Relaxed structures from a DFT study of Ni on Ga's site at the perfect screw dislocation in GaP (F-43m)

They can include metastable forms and reference structures, such as a clean host or a free molecule. Learned potentials proposed many of the starting structures, and made any amorphous part.

The defect in the dipole's cell (Ga287NiP288, net moment 1 μB), relaxed in r2SCAN:
576
Lattice="20.4179 -18.8984 1.9269 19.8643 18.8984 -1.9277 0 0 15.4207" pbc="T T T"
Ga 28.947 9.832 -0.933
P 13.308 8.985 -0.719
P 26.708 9.089 -0.72
Ga 13.305 6.625 -0.65
Ga 15.533 9.785 -0.573
Ga 24.45 13.031 -0.569
P 17.796 5.887 -0.483
P 24.484 5.941 -0.538
Ga 20.019 6.695 -0.466
P 20.008 9.056 -0.506
Ga 22.233 9.862 -0.542
P 15.531 12.145 -0.537
P 22.223 12.225 -0.483
Ga 17.75 12.954 -0.45
Ga 17.826 3.529 -0.343
P 17.721 15.313 -0.302
Ga 19.935 16.136 -0.278
Ga 39.142 0.381 0.035
P 19.867 18.49 -0.022
Ga 5.562 0.458 0.099
Ga 28.861 0.505 0.239
P 24.712 -3.512 0.362
Ga 13.578 -2.843 0.366
P 5.474 2.805 0.37
Ga 34.584 3.464 0.416
Ga 26.943 -2.703 0.459
P 32.366 2.621 0.574
Ga 7.699 3.556 0.606
Ga 11.351 -6.055 0.744
P 11.396 -3.736 0.662
P 7.7 5.927 0.707
P 29.211 -6.693 0.789
Ga 30.081 6.675 0.873
P 9.938 9.041 0.94
P 30.084 9.041 0.947
Ga 9.932 6.674 1.023
P 9.09 -6.705 1.075
Ga 31.427 -5.932 1.134
P 27.833 5.98 1.178
Ga 12.177 9.786 1.162
Ga 25.591 9.879 1.244
P 12.238 2.68 1.292
Ga 27.844 3.642 1.257
P 14.438 5.86 1.323
P 25.59 12.247 1.313
P 31.271 -3.568 1.373
Ga 16.664 6.657 1.422
Ga 23.366 6.725 1.397
P 16.656 9.018 1.372
P 23.36 9.087 1.37
Ga 18.881 9.823 1.423
Ga 14.404 12.932 1.375
P 4.552 -3.502 1.524
Ga 6.765 -2.665 1.454
P 10.302 -0.553 1.502
P 25.632 2.792 1.522
Ga 14.453 3.496 1.467
P 21.143 5.917 1.47
P 18.869 12.184 1.473
Ga 21.09 12.993 1.469
Ga 33.558 -2.828 1.598
P 18.951 2.741 1.62
Ga 21.166 3.556 1.605
P 21.053 15.351 1.622
Ga 12.44 0.354 1.843
Ga 25.594 0.422 1.823
P 33.488 -0.475 1.858
P 16.825 -0.434 1.946
P 23.413 -0.383 1.907
Ga 35.743 0.344 1.947
Ga 2.195 0.421 1.93
Ga 19.031 0.387 1.896
P 6.684 -0.326 2.007
P 19.22 -16.159 2.208
Ga 21.437 -15.337 2.22
P 21.35 -3.547 2.197
Ga 16.891 -2.791 2.187
Ga 23.569 -2.729 2.232
P 19.151 -6.716 2.345
Ga 21.374 -5.905 2.348
P 14.676 -3.606 2.313
P 35.718 2.694 2.3
Ga 4.362 3.59 2.309
P 21.418 -12.975 2.351
Ga 16.936 -12.253 2.396
Ga 23.642 -12.166 2.421
P 16.933 -9.888 2.445
P 23.647 -9.798 2.446
Ga 19.159 -9.079 2.395
Ga 14.685 -5.966 2.442
P 28.271 -3.401 2.448
P 14.709 -13.064 2.493
P 25.891 -6.61 2.492
Ga 10.197 -2.802 2.499
Ga 25.876 -8.981 2.571
Ga 28.136 -5.796 2.65
P 8.825 2.886 2.62
Ga 31.221 3.481 2.631
Ga 12.459 -9.114 2.655
P 12.462 -6.756 2.668
P 31.223 5.854 2.731
Ga 28.916 0.489 2.858
Ga 8.743 0.565 2.895
Ga 28.951 9.849 2.923
P 11.078 5.874 3.016
P 32.601 -6.756 3.06
Ga 7.964 -5.865 3.063
P 28.986 2.832 3.139
Ga 11.077 3.501 3.116
Ga 26.714 6.73 3.149
P 13.298 9.024 3.138
P 26.714 9.092 3.144
P 7.987 -3.487 3.222
Ni 30.345 -2.739 3.236
Ga 13.306 6.655 3.209
P 24.487 5.945 3.319
P 20.006 9.05 3.349
Ga 15.53 9.8 3.282
Ga 22.231 9.856 3.312
P 15.521 12.162 3.319
Ga 24.448 13.024 3.28
Ga 24.508 3.585 3.438
P 17.79 5.877 3.372
Ga 20.014 6.688 3.388
P 22.222 12.218 3.37
Ga 17.743 12.964 3.408
P 34.804 -3.609 3.45
Ga 3.403 -2.725 3.509
P 15.59 2.703 3.453
Ga 17.813 3.516 3.513
Ga 37.018 -2.792 3.564
P 22.292 2.775 3.55
P 17.71 15.325 3.556
Ga 19.925 16.142 3.583
P 26.833 -0.324 3.736
P 3.263 -0.379 3.839
P 20.155 -0.407 3.843
P 36.957 -0.436 3.807
Ga 15.631 0.356 3.815
Ga 22.347 0.42 3.814
P 19.842 18.497 3.846
P 13.384 -0.459 3.916
Ga 32.524 0.303 3.931
Ga 5.445 0.428 3.92
Ga 39.164 0.386 3.853
P 22.565 -16.122 4.123
P 18.017 -3.581 4.126
Ga 20.232 -2.762 4.096
Ga 18.08 -15.388 4.165
P 24.763 -3.494 4.197
Ga 13.526 -2.81 4.22
P 5.487 2.8 4.226
P 18.064 -13.024 4.303
Ga 20.289 -12.208 4.286
P 20.287 -9.844 4.323
P 22.514 -6.669 4.296
Ga 18.035 -5.941 4.268
Ga 27.011 -2.654 4.258
P 30.413 -0.714 4.319
Ga 34.579 3.471 4.29
P 24.763 -12.948 4.354
Ga 15.815 -9.112 4.389
Ga 22.514 -9.033 4.358
P 15.814 -6.751 4.354
Ga 24.743 -5.855 4.379
Ga 13.59 -12.276 4.465
Ga 26.988 -12.155 4.521
P 13.592 -9.917 4.533
P 26.993 -9.793 4.522
P 11.279 -3.511 4.498
P 32.356 2.646 4.467
Ga 7.69 3.678 4.5
P 29.238 -6.66 4.639
Ga 11.301 -5.907 4.592
P 7.686 6.01 4.574
Ga 29.228 -9.029 4.734
Ga 30.076 6.664 4.72
P 30.081 9.032 4.794
P 9.939 9.067 4.791
P 9.081 -6.679 4.936
Ga 31.482 -5.939 4.93
Ga 9.938 6.699 4.872
P 31.529 -3.583 4.954
P 27.847 5.913 5.035
Ga 12.166 9.837 5.024
Ga 27.852 3.538 5.141
Ga 25.58 9.884 5.097
P 12.225 2.632 5.175
P 14.432 5.843 5.173
P 16.654 9.016 5.223
P 23.355 9.083 5.226
P 25.575 12.243 5.172
Ga 14.4 12.942 5.242
Ga 6.784 -2.7 5.282
Ga 14.446 3.472 5.33
P 21.139 5.918 5.324
Ga 16.66 6.651 5.275
Ga 23.361 6.721 5.252
Ga 18.88 9.823 5.275
P 18.871 12.186 5.324
Ga 21.095 12.997 5.321
P 4.559 -3.515 5.372
Ga 33.723 -2.824 5.402
P 25.623 2.803 5.377
Ga 8.715 0.524 5.513
P 18.95 2.741 5.47
Ga 21.165 3.558 5.455
P 21.064 15.358 5.472
Ga 25.718 0.457 5.649
P 33.783 -0.474 5.723
P 16.821 -0.441 5.741
Ga 19.018 0.385 5.717
P 6.577 -0.373 5.794
P 23.5 -0.368 5.755
Ga 2.187 0.42 5.816
Ga 35.933 0.372 5.798
Ga 12.352 0.318 5.912
P 21.376 -3.538 6.048
Ga 16.882 -2.796 6.024
P 19.223 -16.159 6.055
Ga 21.438 -15.343 6.068
P 14.67 -3.614 6.135
Ga 23.603 -2.717 6.077
P 35.758 2.709 6.15
Ga 4.357 3.585 6.149
P 21.419 -12.982 6.203
P 19.159 -6.711 6.204
Ga 21.384 -5.899 6.203
Ga 16.936 -12.249 6.254
Ga 23.642 -12.173 6.275
P 16.936 -9.884 6.305
P 23.637 -9.812 6.3
Ga 19.162 -9.074 6.252
P 25.865 -6.655 6.347
Ga 14.682 -5.974 6.282
P 28.116 -3.503 6.337
P 14.709 -13.058 6.36
Ga 25.866 -9.017 6.422
P 8.82 2.765 6.408
Ga 12.454 -9.118 6.475
P 12.454 -6.757 6.463
Ga 28.096 -5.865 6.509
Ga 31.177 3.494 6.519
Ga 10.195 -2.895 6.567
P 30.441 -0.558 6.609
P 31.207 5.865 6.591
Ga 28.946 9.833 6.775
P 32.577 -6.685 6.945
Ga 7.944 -5.877 6.93
Ga 30.369 -2.884 6.875
P 10.289 -0.57 6.907
Ga 11.039 3.504 6.942
P 11.064 5.873 6.862
Ga 26.706 6.736 6.974
P 13.3 9.008 6.972
P 26.707 9.091 6.985
P 7.946 -3.514 7.109
P 28.961 2.76 7.061
Ga 13.3 6.642 7.05
Ga 15.529 9.792 7.135
Ga 24.448 13.031 7.142
P 17.796 5.889 7.227
P 24.485 5.94 7.17
Ga 20.018 6.695 7.244
P 20.007 9.057 7.205
Ga 22.232 9.863 7.168
P 15.526 12.152 7.171
P 22.221 12.226 7.229
P 34.808 -3.603 7.338
P 15.615 2.709 7.312
Ga 24.503 3.579 7.308
Ga 17.747 12.958 7.26
Ga 37.018 -2.789 7.438
Ga 3.417 -2.718 7.359
P 22.285 2.773 7.401
Ga 17.827 3.53 7.367
P 17.725 15.317 7.412
Ga 19.937 16.136 7.436
Ga 32.502 0.32 7.573
Ga 22.337 0.415 7.638
P 3.344 -0.368 7.698
P 20.128 -0.404 7.683
P 26.723 -0.372 7.668
P 36.958 -0.437 7.723
Ga 15.792 0.366 7.664
Ga 39.154 0.387 7.741
P 19.868 18.491 7.689
P 13.641 -0.486 7.752
Ga 5.562 0.458 7.809
Ga 20.224 -2.759 7.938
P 22.557 -16.121 7.981
Ga 18.103 -15.368 8.018
P 18.005 -3.575 7.973
Ga 28.856 0.524 7.974
Ga 20.297 -12.204 8.138
Ga 18.026 -5.936 8.119
P 24.718 -3.514 8.074
Ga 13.578 -2.843 8.075
P 5.474 2.805 8.08
Ga 34.588 3.473 8.129
P 18.075 -13.012 8.157
P 24.762 -12.951 8.212
P 20.289 -9.844 8.178
Ga 15.806 -9.105 8.245
Ga 22.513 -9.038 8.213
P 15.802 -6.742 8.209
P 22.508 -6.677 8.154
Ga 24.734 -5.873 8.237
Ga 26.943 -2.698 8.161
Ga 13.577 -12.258 8.323
P 32.369 2.634 8.29
Ga 7.699 3.555 8.316
Ga 26.982 -12.145 8.407
P 13.574 -9.888 8.387
P 26.987 -9.789 8.393
P 11.395 -3.736 8.371
P 7.7 5.926 8.416
P 29.224 -6.671 8.509
Ga 11.351 -6.055 8.453
Ga 29.227 -9.04 8.601
Ga 30.081 6.682 8.582
P 9.937 9.038 8.65
Ga 9.931 6.672 8.731
P 30.085 9.046 8.656
P 9.09 -6.704 8.784
Ga 31.442 -5.898 8.856
P 27.827 6.002 8.885
Ga 12.176 9.784 8.868
P 31.426 -3.513 8.966
P 12.236 2.681 8.999
Ga 27.832 3.672 8.965
P 14.434 5.865 9.024
Ga 25.591 9.879 8.953
P 25.591 12.247 9.023
Ga 16.661 6.659 9.13
Ga 23.367 6.724 9.106
P 16.651 9.022 9.081
P 23.36 9.087 9.079
Ga 18.877 9.825 9.133
Ga 14.4 12.931 9.089
P 4.548 -3.502 9.237
Ga 6.762 -2.666 9.166
P 10.301 -0.553 9.212
P 25.629 2.796 9.233
Ga 14.451 3.5 9.172
P 21.143 5.916 9.179
P 18.863 12.186 9.185
Ga 21.085 12.993 9.181
Ga 33.665 -2.809 9.257
P 18.951 2.74 9.329
Ga 21.167 3.555 9.314
P 21.044 15.351 9.341
Ga 25.587 0.425 9.538
P 33.528 -0.459 9.564
P 23.407 -0.381 9.617
Ga 2.195 0.419 9.641
Ga 12.44 0.355 9.552
Ga 19.032 0.386 9.603
P 16.826 -0.435 9.654
P 6.681 -0.327 9.718
Ga 35.771 0.359 9.653
P 19.224 -16.156 9.915
Ga 21.439 -15.338 9.929
P 21.341 -3.548 9.902
Ga 16.894 -2.792 9.892
Ga 23.554 -2.728 9.936
P 14.679 -3.605 10.021
P 35.73 2.706 10.009
Ga 4.36 3.584 10.02
P 21.416 -12.978 10.06
Ga 16.938 -12.25 10.106
Ga 23.639 -12.173 10.131
Ga 19.158 -9.078 10.104
P 19.149 -6.717 10.054
Ga 21.371 -5.907 10.056
P 14.711 -13.057 10.204
P 16.933 -9.886 10.155
P 23.637 -9.81 10.157
P 25.866 -6.641 10.21
Ga 14.686 -5.965 10.151
P 28.13 -3.484 10.224
Ga 10.197 -2.802 10.209
Ga 25.862 -9.002 10.284
P 8.823 2.883 10.33
Ga 31.22 3.494 10.346
Ga 12.46 -9.111 10.364
P 12.463 -6.754 10.377
Ga 28.105 -5.86 10.381
P 31.223 5.864 10.441
Ga 8.741 0.562 10.605
Ga 28.881 0.561 10.585
Ga 28.952 9.851 10.633
P 11.077 5.869 10.726
P 32.599 -6.759 10.777
Ga 7.964 -5.865 10.772
P 28.967 2.883 10.847
Ga 11.076 3.497 10.826
P 13.296 9.014 10.846
P 7.987 -3.488 10.932
Ga 13.306 6.648 10.917
Ga 26.711 6.737 10.862
P 26.713 9.098 10.856
Ga 30.334 -2.806 10.968
P 24.486 5.947 11.029
Ga 15.525 9.798 10.995
Ga 22.23 9.855 11.022
P 15.513 12.161 11.034
Ga 24.448 13.021 10.991
Ga 24.505 3.587 11.149
P 17.789 5.877 11.08
Ga 20.013 6.687 11.097
P 20.005 9.049 11.057
P 22.221 12.217 11.08
Ga 17.736 12.964 11.122
P 34.805 -3.609 11.164
Ga 3.397 -2.728 11.225
P 15.588 2.704 11.159
Ga 17.813 3.515 11.222
Ga 37.017 -2.794 11.282
P 22.29 2.776 11.261
P 17.686 15.324 11.285
Ga 19.908 16.14 11.304
P 36.961 -0.436 11.52
P 26.82 -0.327 11.453
Ga 15.632 0.357 11.523
Ga 22.342 0.421 11.526
P 13.384 -0.459 11.625
P 3.26 -0.381 11.552
P 20.151 -0.407 11.553
Ga 32.576 0.349 11.633
Ga 5.441 0.424 11.632
Ga 39.165 0.386 11.566
P 19.836 18.495 11.561
P 22.563 -16.125 11.834
P 18.014 -3.581 11.835
Ga 20.226 -2.762 11.805
Ga 18.088 -15.381 11.874
P 24.693 -3.502 11.924
Ga 13.529 -2.81 11.929
P 5.483 2.795 11.938
P 18.066 -13.019 12.013
Ga 20.29 -12.208 11.996
P 20.282 -9.846 12.034
P 22.5 -6.675 12.008
Ga 18.034 -5.941 11.977
Ga 26.904 -2.668 11.99
P 30.44 -0.564 11.975
Ga 34.595 3.493 11.998
P 24.758 -12.956 12.064
Ga 15.816 -9.11 12.1
Ga 22.508 -9.038 12.068
P 15.814 -6.749 12.064
Ga 24.725 -5.866 12.092
Ga 13.591 -12.269 12.176
Ga 26.982 -12.169 12.233
P 13.593 -9.911 12.243
P 26.982 -9.812 12.234
P 11.281 -3.51 12.207
P 32.379 2.676 12.173
Ga 7.687 3.67 12.213
Ga 11.302 -5.906 12.302
P 7.681 6 12.286
P 29.226 -6.705 12.366
Ga 30.076 6.668 12.432
Ga 29.218 -9.064 12.453
P 9.937 9.043 12.509
P 30.082 9.035 12.506
P 9.082 -6.677 12.646
Ga 9.934 6.68 12.587
Ga 31.485 -6.059 12.7
P 31.52 -3.744 12.817
P 27.844 5.924 12.751
Ga 12.173 9.781 12.757
Ga 25.581 9.883 12.81
P 12.224 2.63 12.886
Ga 27.844 3.554 12.858
P 14.431 5.839 12.883
P 16.654 9.013 12.932
P 23.355 9.083 12.936
P 25.576 12.242 12.883
Ga 6.784 -2.702 12.993
Ga 14.446 3.469 13.039
P 21.138 5.918 13.034
Ga 16.659 6.648 12.985
Ga 23.361 6.721 12.964
Ga 18.88 9.821 12.985
P 18.872 12.184 13.033
Ga 14.39 12.926 12.963
Ga 21.095 12.995 13.031
P 4.558 -3.518 13.083
Ga 33.698 -2.85 13.11
P 25.618 2.806 13.088
Ga 8.714 0.52 13.224
P 18.949 2.741 13.181
Ga 21.164 3.558 13.167
P 21.063 15.356 13.182
P 33.774 -0.493 13.431
Ga 19.016 0.385 13.429
Ga 25.707 0.459 13.361
P 6.576 -0.376 13.505
P 16.82 -0.441 13.451
P 23.489 -0.365 13.469
Ga 2.183 0.417 13.529
Ga 35.924 0.36 13.51
Ga 12.352 0.317 13.622
Ga 16.882 -2.795 13.736
P 19.224 -16.16 13.766
Ga 21.438 -15.345 13.779
P 14.67 -3.613 13.846
P 21.351 -3.539 13.768
Ga 23.567 -2.714 13.803
P 21.416 -12.984 13.914
P 19.154 -6.711 13.916
Ga 21.377 -5.9 13.916
P 35.756 2.702 13.858
Ga 4.354 3.582 13.861
Ga 16.942 -12.242 13.965
Ga 23.638 -12.178 13.986
P 16.937 -9.879 14.016
P 23.63 -9.818 14.011
Ga 19.162 -9.072 13.964
Ga 14.683 -5.973 13.993
P 28.073 -3.519 14.035
P 14.717 -13.043 14.07
Ga 25.858 -9.027 14.132
P 25.849 -6.666 14.056
P 8.819 2.761 14.12
Ga 12.455 -9.116 14.187
P 12.454 -6.755 14.174
Ga 28.078 -5.881 14.219
Ga 31.183 3.496 14.225
Ga 10.197 -2.897 14.277
P 30.43 -0.604 14.282
P 31.208 5.865 14.301
Ga 7.945 -5.878 14.641
Ga 30.312 -2.937 14.646
P 10.29 -0.571 14.617
P 11.065 5.866 14.578
P 32.589 -6.762 14.687
Ga 11.038 3.499 14.656
Ga 26.707 6.734 14.693
P 7.948 -3.515 14.819
P 28.967 2.749 14.76
P 15.615 2.709 15.024
Ga 24.502 3.581 15.021
P 34.737 -3.617 15.079
Ga 3.416 -2.719 15.069
P 22.284 2.775 15.114
Ga 36.969 -2.798 15.169
Ga 32.481 0.302 15.272
P 3.344 -0.369 15.409
P 20.125 -0.403 15.397
P 26.721 -0.376 15.369
P 36.941 -0.444 15.441
Ga 15.791 0.366 15.376
Ga 22.334 0.418 15.353
P 13.641 -0.486 15.464
P 22.554 -16.124 15.694
Ga 18.101 -15.372 15.729
P 17.999 -3.575 15.689
Ga 20.215 -2.757 15.659
Ga 20.296 -12.206 15.85
Ga 18.025 -5.936 15.833
P 18.075 -13.015 15.868
P 24.758 -12.955 15.923
P 20.288 -9.845 15.889
Ga 22.513 -9.037 15.925
P 15.801 -6.741 15.921
P 22.505 -6.677 15.865
Ga 24.73 -5.868 15.947
Ga 13.578 -12.257 16.034
Ga 15.806 -9.105 15.957
Ga 26.977 -12.152 16.118
P 13.574 -9.888 16.099
P 26.98 -9.797 16.102
Ga 29.219 -9.057 16.312
